Simulation summary

BaSmO4B (space group No. 187) by HSE06 (remark: 4f levels left out) => calculated minimum vertical gap between the valence and conduction bands 5.04 eV
MgBr2 (space group No. 227) by r2SCAN+rVV10 => highest Γ-point phonon frequency without LO–TO splitting 315 cm^-1, frequency of the most intense Raman mode in the 120–400 cm⁻¹ range 156 cm^-1, differential Raman cross-section per unit volume of the most intense peak between 120 and 400 cm⁻¹ 164.5 10⁻⁹ per cm and steradian, differential Raman cross-section per unit volume summed over all non-LO lines between 120 and 400 cm⁻¹ 198.9 10⁻⁹ per cm and steradian, fraction of the full spectrum's integrated Raman intensity due to the strongest line from 120 to 400 cm⁻¹ 80 %
MgLaSbAs (space group No. 129) by r2SCAN => mass per unit volume 5.78 g/cc, energy above the convex hull of competing phases 148 meV atom⁻¹, cohesive energy 3.77 eV atom⁻¹, electronic density of states at the Fermi level N(EF) 0.44 per eV per atom
Zr2RhN2 (space group No. 139) by PBEsol => minimum site-exchange energy of two unlike atoms 6.11 eV